Computed values

O vacancy near the amorphous La₂O₃/amorphous SiO₂ interface, site in the amorphous La₂O₃ film, 6.1 Å off interface 1, CN = 4 (La) by TASK (remark: one site in one model; a metastable level in HSE06; includes a wider rearrangement of the stack; not converged with the cell's size; the same calculation in HSE06 missed its lab check) → trap energy E_T − E_V for the +1/-1 transition, with respect to the a-La₂O₃ valence band 3.76 eV